Simulation summary

ordered Mg0.5Zn0.5Y2ScN [No. 139] by r2SCAN+D3(BJ) -> volume per atom 21 Å3/atom
ordered Mo0.5W0.5Se3 [No. 85] by DFT-PBEsol (remark: doubtful: it relaxed to a cell whose proportions differ from the given one's by over 8%) -> directional harmonic mean hole mass ⟨1/mh*⟩⁻¹ 0.587 m_e